Q: What does r2SCAN on HSE06 geometries give for the Al-vacancy pair (AlZr–VO) in HZO (Pc) (polar orthorhombic phase, Hf and Zr in alternate (001) planes, charge 0, spin 1/2, on the O site with 2 Hf and 2 Zr at a mean 2.19 Å, about C1 symmetry, nucleus: O with 2 Hf at 2.04 to 2.17 Å and 1 Zr at 2.11 Å, 3.5 Å from the atom with the most spin) (remark: in a test radical the isotropic part was over 25% off the all-electron value)?
A: The ¹⁷O isotropic hyperfine coupling constant is -6.90 MHz and the axial component of the ¹⁷O hyperfine tensor, (A∥ − A_iso)/2 is -2.40 MHz.

Task: estimate the HSE06 result for As on Si's site next to Ga on Si's site in alpha-quartz SiO2 (P3221) (charge -1, spin 1/2, about C1 symmetry, nucleus: O with 1 As at 1.69 Å and 1 Ga at 1.82 Å, 1.69 Å from the atom with the most spin) (remark: this charge is never the stable one).
Answer: ¹⁷O isotropic hyperfine coupling constant -37.3 MHz, axial component of the ¹⁷O hyperfine tensor, (A∥ − A_iso)/2 -6.60 MHz, oxygen-17 quadrupole coupling constant (QCC) -8.44 MHz, electric field gradient asymmetry parameter 0.49, site spin magnetisation (Voronoi-cell integration) 0.033 electrons and s-orbital spin population in the atom's PAW sphere 0.004 electrons